compound & symmetry & system & functional & remark & result \\
\hline
monoclinic TaAs2 (tantalum diarsenide) & C2/m & - & HSE06 & - & calculated gap between filled and empty levels 0.052 eV \\
tetragonal Y2ScInN4 & I4/mmm & neutral indium vacancy (V_In), supercell of 32 atoms & PBE & doubtful: the moment doesn't fit the electron count, so bands are partly filled on this k-mesh & calculated gap between filled and empty levels 0.000 eV \\
orthorhombic GeSi15 & Amm2 & neutral silicon vacancy (V_Si) (site 3 of 8), supercell of 32 atoms & r2SCAN & - & calculated gap between filled and empty levels 0.000 eV \\
wurtzite gallium antimonide & - & germanium atom occupying a gallium lattice site (Ge_Ga), 25% Ge doping & SCAN & - & calculated gap between filled and empty levels 0.000 eV \\
Ga2AlP2Sb & P3m1 & neutral Sb-on-Al antisite, 24-atom cell & PBEsol & - & calculated gap between filled and empty levels 0.000 eV \\
triclinic InGaAs2 & P1 & neutral indium-on-gallium antisite defect (In_Ga) (site 1 of 3), supercell of 24 atoms & PBEsol & - & calculated gap between filled and empty levels 0.021 eV \\
alpha-PbO2 & Pbcn & neutral Pb vacancy, 24-atom cell & r2SCAN & - & calculated gap between filled and empty levels 0.110 eV \\
orthorhombic W2MoSi6 & C222 & neutral tungsten-on-molybdenum antisite defect (W_Mo), supercell of 36 atoms & PBE & - & calculated gap between filled and empty levels 0.000 eV \\
tetragonal InGa2N3 & I-4m2 & neutral gallium vacancy (V_Ga), biaxially strained by +2% in the (001) plane (ordered-cell indices), supercell of 30 atoms & HSE06@PBE & - & calculated gap between filled and empty levels 0.485 eV; net spin moment of the cell 3 μB; largest spin moment on one atom 0.241 μB \\
monoclinic In2PAs & Cm & selenium atom occupying a phosphorus lattice site (Se_P), -1.5% (10-10) biaxial strain ({211} of the parent cubic lattice), 11.1% Se-doped & PBEsol & - & calculated gap between filled and empty levels 0.000 eV \\
monoclinic MnSnO4 & P2/m & - & PBEsol & - & calculated gap between filled and empty levels 0.026 eV \\
2H-MoSe2 & P63/mmc & Nb substituting for Mo, under +3% of biaxial strain in the (0001) plane, 25% Nb & HSE03 & doubtful: the moment doesn't fit the electron count, so bands are partly filled on this k-mesh & calculated gap between filled and empty levels 0.000 eV; net spin moment of the cell 0.653 μB; largest spin moment on one atom 0.487 μB \\
monoclinic Nb6As5P & C2 & - & rev-vdW-DF2 & - & calculated gap between filled and empty levels 0.016 eV \\
monoclinic Ge2BiSbTe5 & Cm & neutral fluorine in an interstitial position (F_i), supercell of 36 atoms & HSE06 & - & calculated gap between filled and empty levels 0.141 eV; net spin moment of the cell 1 μB; largest spin moment on one atom 0.144 μB \\
Ga6P3As2Sb & P3m1 & neutral Ga vacancy (next to 1 As and 3 P), 36-atom cell & r2SCAN & doubtful: the moment doesn't fit the electron count, so bands are partly filled on this k-mesh & calculated gap between filled and empty levels 0.000 eV \\
monoclinic Hf3TiS8 & P2/m & neutral hafnium vacancy (V_Hf) (site 3 of 3), supercell of 24 atoms & r2SCAN+D3(BJ) & doubtful: the moment doesn't fit the electron count, so bands are partly filled on this k-mesh & calculated gap between filled and empty levels 0.000 eV \\
SnSiGe2 & I-42d & As substituting for Ge, 1 in 16 & PBE & - & calculated gap between filled and empty levels 0.000 eV \\
monoclinic Al6Sb5As & Pm & neutral antimony vacancy (V_Sb) (site 4 of 5), supercell of 24 atoms & HSE06 & - & calculated gap between filled and empty levels 0.000 eV \\
monoclinic CdSnO3 (cadmium metastannate) & C2/m & neutral tin-on-cadmium antisite defect (Sn_Cd), supercell of 30 atoms & HSE06@PBE & - & calculated gap between filled and empty levels 0.994 eV \\
rhombohedral In2PSb & R3m & neutral indium vacancy (V_In) (next to 1 P and 3 Sb), supercell of 32 atoms & PBEsol+D3 & - & calculated gap between filled and empty levels 0.000 eV \\
CdHgSe2 & Pmn21 & Bi substituting for Se (next to 1 Cd and 3 Hg), 6.25% Bi & PBEsol & - & calculated gap between filled and empty levels 0.000 eV \\
monoclinic Au2P3 & C2/m & neutral nitrogen in an interstitial position (N_i), supercell of 30 atoms & PBE & - & calculated gap between filled and empty levels 0.000 eV \\
trigonal Hg3S2Te & P3m1 & manganese atom occupying a mercury lattice site (Mn_Hg) (next to 3 S and 1 Te), 1 out of 12 & HSE06 & doubtful: the moment doesn't fit the electron count, so bands are partly filled on this k-mesh & calculated gap between filled and empty levels 0.000 eV; net spin moment of the cell 4.5 μB; largest spin moment on one atom 4.356 μB \\
SnTiS4 & P-3m1 & V substituting for Ti, 1 in 4 & r2SCAN+D3(BJ) & - & calculated gap between filled and empty levels 0.000 eV \\
rhombohedral WMoS3Se & R3m & neutral tungsten-on-selenium antisite defect (W_Se), supercell of 24 atoms & rev-vdW-DF2 & - & calculated gap between filled and empty levels 0.000 eV \\
B1 sodium fluoride & - & neutral hydrogen in an interstitial position (H_i), supercell of 32 atoms & HSE06@PBE & - & calculated gap between filled and empty levels 4.211 eV; net spin moment of the cell 1 μB; largest spin moment on one atom 0.250 μB \\
ScGeSbTe4 & - & neutral tellurium-on-scandium antisite defect (Te_Sc) in a sheet, supercell of 28 atoms & vdW-DF & - & calculated gap between filled and empty levels 0.000 eV \\
MoSeTe & P-6m2 & neutral Mo vacancy (next to 6 Te), 24-atom cell & PBE+D3(BJ) & - & calculated gap between filled and empty levels 0.000 eV \\
orthorhombic In6AlAs4Sb3 & Imm2 & silicon atom occupying an arsenic lattice site (Si_As) (site 2 of 4), 12.5% Si doping & LDA & - & calculated gap between filled and empty levels 0.000 eV \\
tetragonal InGa2As3 & I-4m2 & tin atom occupying an indium lattice site (Sn_In), 1 out of 5 & WC & - & calculated gap between filled and empty levels 0.000 eV \\
Ge3Si5 & R3m & In substituting for Ge (site 5 of 6), 1 in 18 & vdW-DF-cx & - & calculated gap between filled and empty levels 0.000 eV \\
orthorhombic SnGe3 & Pmn2_1 & arsenic atom occupying a tin lattice site (As_Sn) (site 1 of 2), 1 out of 8 & r2SCAN & - & calculated gap between filled and empty levels 0.000 eV \\